Computed values

When the bound Br–vacancy pair, with the vacancy on the Ru site, in tetragonal intermetallic Ru2Al3 (space group I4/mmm) (Br coordinated by 4 Ru and 5 Al, one Al displaced from its lattice site onto the Ru sublattice) is calculated with r²SCAN, the nearest Br–Ru separation is 2.41 Å, the nearest Br–Al separation is 2.79 Å and the off-centre distance of bromine from the closest ideal aluminum site (vacated) is 0.11 Å.